First-principles data

Q: What does WC give for Ag2ZnSiSe4 [P1, #1]?
A: The calculated E_g is 0.38 eV.

Task: estimate the GW (G0W0 from PBE) result for cubic gallium mononitride (external pressure of 4 GPa).
Answer: calculated smallest valence-to-conduction band gap at the same k-point 2.913 eV
Measurements on GaN (zincblende, F-43m) at ambient pressure find a band gap of 3.23 eV (direct, modulated photoreflectance).

Task: estimate the GGA-PBE result for MgScGaSnN4 [Pm, #6] (+1.2% biaxial strain parallel to (100)).
Answer: atomic volume 13.9 Å³/atom

Task: estimate the GGA-PBE result for ordered Cd0.5Hg0.5S [Pmn2_1, #31].
Answer: calculated E_g 0.24 eV